Calculated properties

MgCoSnO4 (Imma) by r2SCAN+U => avg. spin mag. moment per Co (own + induced) 3 μ_B
MgRh₂Bi (No. 225) by r²SCAN => avg. spin mag. moment per Rh (own + induced) 0.43 μ_B
Sc₂AlCrO₆ (No. 146) by r2SCAN+U => avg. spin mag. moment per Cr (own + induced) 3 μ_B
YCr₄Al₈ (No. 139) by r²SCAN => avg. spin mag. moment per Cr (own + induced) 2.97 μ_B
Y2FeAl8 (P4/mmm) by r²SCAN => avg. spin mag. moment per Fe (own + induced) 1.2 μ_B
Cs₃Cr₂Cl₉ (No. 194) by r2SCAN+U+rVV10 => avg. spin mag. moment per Cr (own + induced) 3 μ_B
Cu₂TcBr₆ (No. 148) by r2SCAN+rVV10 => avg. spin mag. moment per Tc (own + induced) 3 μ_B
EuPtBr6 (C2/c) by r2SCAN+U => avg. spin mag. moment per Eu (own + induced) 6.98 μ_B
AgMn(SO4)2 (C2/m) by r2SCAN+U => avg. spin mag. moment per Mn (own + induced) 4 μ_B
SrIrVO₆ (No. 5) by r²SCAN => avg. spin mag. moment per Ir (own + induced) 2 μ_B
TmRuF₇ (No. 11) by r²SCAN => avg. spin mag. moment per Ru (own + induced) 2 μ_B
eldfellite-type NaV(SO₄)₂ by r2SCAN+U => avg. spin mag. moment per V (own + induced) 2 μ_B
Mg₂MnWO₆ (No. 146) by r2SCAN+U => avg. spin mag. moment per Mn (own + induced) 5 μ_B
La₄FeSb₂Se₁₀ (No. 57) by r2SCAN+rVV10 => avg. spin mag. moment per Fe (own + induced) 4 μ_B
KMnCl3 (Pm-3m) by r2SCAN+U => avg. spin mag. moment per Mn (own + induced) 5 μ_B
Rb₂MnSc₂S₆ (No. 12) by r²SCAN => avg. spin mag. moment per Mn (own + induced) 3 μ_B
ScIr2O6 (P-31m) by r²SCAN => avg. spin mag. moment per Ir (own + induced) 1.36 μ_B
YSc₂Rh (No. 63) by r²SCAN => avg. spin mag. moment per Y (own + induced) 0.31 μ_B, avg. spin mag. moment per Sc (own + induced) 0.31 μ_B
MgTaF₆ (No. 12) by r²SCAN => avg. spin mag. moment per Ta (own + induced) 1 μ_B
Nb₅VRh₂ (No. 115) by r²SCAN => avg. spin mag. moment per V (own + induced) 0.51 μ_B
BaMn(CO₃)F₂ (No. 176) by r2SCAN+U => avg. spin mag. moment per Mn (own + induced) 5 μ_B
YMnAl₅ (No. 123) by r²SCAN (remark: With all its spins parallel, the crystal lies 35 meV per spin above this order in r2SCAN, which is far less than in the model. So its spins don't follow the model, and none of these values can be relied on) => avg. spin mag. moment per Mn (own + induced) 2.42 μ_B
PdZrF₆ (No. 148) by r²SCAN => avg. spin mag. moment per Pd (own + induced) 2 μ_B
FeAl5 (Pmma) by r²SCAN => avg. spin mag. moment per Fe (own + induced) 0.68 μ_B